Computed values

formula & system & method & remark & result \\
\hline
wet-etch step in which HF in water breaks the Si-Sn bond of the SiGeSn cluster model SiF$_{3}$-SnH$_{3}$ & associative attack at 1 molar etchant, with 3 more water molecules included explicitly & ωB97M-V/SMD//B3LYP-D4 & this method missed its lab check & ΔE$_{elec}$(separated reactants → TS4, H transfer) -13.3 kJ/mol; product complex (PC) electronic energy relative to infinitely separated reactants -132.9 kJ/mol \\
hydrolysis of the Si–N bond in the silicon nitride cluster model SiF$_{3}$-NHSiH$_{3}$ by water in aqueous solution & microsolvated by 3 additional waters, in pure water, associative channel & ωB97M-V/SMD//B3LYP-D4 & this method missed its lab check; no saddle was found, so a constrained structure stands in for it & TS4 electronic energy relative to infinitely separated reactants (Si-N bond scission) -46.6 kJ/mol \\